{"formula": "η-Nb3Cr3C (111) surface", "xc": "the study of adsorption in BEEF-vdW (on RPBE's structures)", "σ_BEEF-vdW(ΔE_ads(H)) [eV]": 0.05, "σ_BEEF-vdW(ΔE_ads(N)) [eV]": 0.24, "BEEF-vdW ensemble standard deviation of E_ads(H) − E_ads(N) [eV]": 0.24}
{"formula": "ErInTe2", "sg": "R-3m", "case": "(0001) surface", "xc": "r2SCAN+rVV10", "remark": "4f levels left out", "ionisation energy [eV]": 3.84}